DFT results

compound & symmetry & method & cell volume per atom [Å^3/atom] \\
\hline
Ca1 O6 Pb1 Sr1 Zr1 & R3 & r2SCAN & 14.0 \\
HfZrTi2Ni4Si4 & Cm & r2SCAN & 14.6 \\